Calculated properties

According to DD-PBE0 on HSE06 geometries, W on Hf's site in HfO2 [Pca21] (charge +1, spin 1/2, about C1 symmetry, nucleus: Hf with 7 O at 2.02 to 2.24 Å, 3.39 Å from the atom with the most spin) (remark: the electron may be partly the host's own) has a local spin population from Voronoi analysis of 0.005 electrons.
According to HSE06, Re_Si in 4H-SiC (4H polytype, charge 0, spin 1/2, on the hexagonal site of Si, about Cs symmetry, nucleus: Si with 4 C at 1.88 to 1.90 Å, 3.12 Å from the atom with the most spin, mean of 2 alike) (remark: a mean over unlike nuclei or directions) has a local spin population from Voronoi analysis of 0.006 electrons, a s contribution to the site's PAW-sphere spin magnetisation of 0.001 electrons and a PAW-sphere p spin population of the atom of 0.003 electrons.